Q: What does optB88-vdW//r²SCAN+rVV10 give for the reaction Ru(EtCp)2 → C14H17Ru* + H* (by C-H scission; Ru(EtCp)2 = bis(ethylcyclopentadienyl)ruthenium) at a full inhibitor layer of benzotriazole (bound by benzotriazole → C6H5N3*; 1.9 per nm²) on clean (0001) facet of Ru (cell footprint 1.57 nm²) (remark: not checked against measurements)?
A: The TS energy relative to separated reactants is -0.46 eV, the activation barrier relative to the adsorbed state is 0.76 eV, the ΔETS = ETS(with inhibitor) − ETS(without inhibitor), best site on each surface is 1.21 eV and the ΔEr for forming the adsorbed products from the non-interacting reactants is -0.90 eV.